First-principles data

[optPBE-vdW] Mg6ZnAl (P-6m2), Ge substituting for Al, 1 in 6: average DOS within approximately ±0.4 eV of the Fermi level = 0.377 states/eV per atom
[r2SCAN meta-GGA] AuIn₃SbSn (Pmm2, no. 25): average DOS within approximately ±0.4 eV of the Fermi level = 0.478 states/eV per atom
[DFT (PBEsol)] AgCl₆CuTl₂ (I4/mmm, no. 139), Ge incorporated on the Tl sublattice, 1 in 8: average DOS within approximately ±0.4 eV of the Fermi level = 0.254 states/eV per atom
[mTASK] CN₄Nb₂Ti₃ (I4mm, no. 107), neutral Nb vacancy (next to 4 C and 2 N), 50-atom cell: average DOS within approximately ±0.4 eV of the Fermi level = 0.295 states/eV per atom